DFT results

Calculations on Li2NiAlO4 in C2/m (+0.75% biaxial strain parallel to (001)) with PBEsol yield a cell parameter a of 9.691 Å, a lattice parameter b of 2.864 Å, a c-axis length of 4.836 Å, a density of 4.119 g/cm3, a mean distance to the closest neighbouring atom of 1.930 Å and a shortest Ni nearest-neighbour distance of 1.913 Å.